formula, space group, theory, energy of formation [eV per atom]
RuAl7Y24O48, No. 8, r²SCAN, -3.6